{"compound": "KCrC₄H₄O₁₀", "space_group": "C2/m", "system": "neutral fluorine interstitial, 40-atom cell", "method": "r2SCAN meta-GGA", "total spin magnetic moment of the cell [μB]": 5, "largest local spin magnetic moment μ_spin [μB]": 2.547}
{"compound": "Sr₂CN₂ClBr", "space_group": "Cm", "system": "gallium incorporated on the carbon sublattice, 12.5% Ga", "method": "r2SCAN meta-GGA", "total spin magnetic moment of the cell [μB]": 1, "largest local spin magnetic moment μ_spin [μB]": 0.404}
{"compound": "SrCuF4", "space_group": "I4/mcm", "system": "O substituting for F, 1 in 16", "method": "r2SCAN meta-GGA", "total spin magnetic moment of the cell [μB]": 5, "largest local spin magnetic moment μ_spin [μB]": 0.989}
{"compound": "MgNiO3", "space_group": "R-3", "system": "neutral H interstitial, 40-atom cell", "method": "DFT (PBEsol)", "total spin magnetic moment of the cell [μB]": 1, "largest local spin magnetic moment μ_spin [μB]": 0.692}
{"compound": "Cu2CdSiSe4", "space_group": "Pmn21", "system": "Bi substituting for Cd, 1 in 4", "method": "WC", "total spin magnetic moment of the cell [μB]": 0.933, "largest local spin magnetic moment μ_spin [μB]": 0.214}
{"compound": "karrooite (magnesium dititanate)", "system": "phosphorus incorporated on the oxygen sublattice (next to 1 Mg and 3 Ti), 1 in 30", "method": "r2SCAN meta-GGA", "total spin magnetic moment of the cell [μB]": 1, "largest local spin magnetic moment μ_spin [μB]": 0.456}
{"compound": "ZrPtS₃Se", "space_group": "P3m1", "system": "chlorine incorporated on the sulfur sublattice (site 3 of 3), 1 in 12", "method": "r2SCAN+D3(BJ)", "remark": "doubtful", "total spin magnetic moment of the cell [μB]": 0.331, "largest local spin magnetic moment μ_spin [μB]": 0.057}
{"compound": "molybdic anhydride-II", "space_group": "P2₁/m", "system": "palladium incorporated on the molybdenum sublattice, 1 in 8", "method": "r2SCAN+rVV10", "total spin magnetic moment of the cell [μB]": 2, "largest local spin magnetic moment μ_spin [μB]": 0.821}
{"compound": "Ga₄TeSe₃", "space_group": "P2₁/m", "system": "neutral selenium-on-gallium antisite defect (site 1 of 4), 32-atom cell", "method": "r2SCAN+D3(BJ)", "total spin magnetic moment of the cell [μB]": 1, "largest local spin magnetic moment μ_spin [μB]": 0.372}
{"compound": "Nb₂Si₂₅C₂₇", "space_group": "I4̄m2", "system": "middle pair", "method": "MS-B86bl", "remark": "doubtful: the moment doesn't fit the electron count, so bands are partly filled on this k-mesh", "total spin magnetic moment of the cell [μB]": 0.661, "largest local spin magnetic moment μ_spin [μB]": 0.208}
{"compound": "aluminum chloride oxide (AlOCl)", "system": "neutral vacant chlorine site in a sheet, 24-atom cell", "method": "HLE17", "total spin magnetic moment of the cell [μB]": 1, "largest local spin magnetic moment μ_spin [μB]": 0.291}
{"compound": "CaPS3", "space_group": "R-3", "system": "neutral Ca interstitial, 40-atom cell", "method": "r2SCAN+D4", "remark": "doubtful: the moment doesn't fit the electron count, so bands are partly filled on this k-mesh", "total spin magnetic moment of the cell [μB]": 1.109, "largest local spin magnetic moment μ_spin [μB]": 0.027}
{"compound": "breyite (monocalcium silicate)", "space_group": "P1̄", "system": "tantalum incorporated on the calcium sublattice (site 2 of 3), 1 in 6", "method": "DFT (PBEsol)", "total spin magnetic moment of the cell [μB]": 3}
{"compound": "NiAlS₂", "space_group": "I4̄2d", "system": "neutral vacant sulfur site, 32-atom cell", "method": "HSE06 hybrid DFT", "total spin magnetic moment of the cell [μB]": 8, "largest local spin magnetic moment μ_spin [μB]": 1.276}
{"compound": "SrNbNO2", "space_group": "P4mm", "system": "Si substituting for N, 1 in 8", "method": "SCAN+rVV10", "remark": "doubtful", "total spin magnetic moment of the cell [μB]": 0.334, "largest local spin magnetic moment μ_spin [μB]": 0.075}
{"compound": "scheelite strontium tungsten oxide", "space_group": "I4₁/a", "system": "platinum incorporated on the tungsten sublattice, 25% Pt", "method": "DFT (PBEsol)", "total spin magnetic moment of the cell [μB]": 2, "largest local spin magnetic moment μ_spin [μB]": 0.561}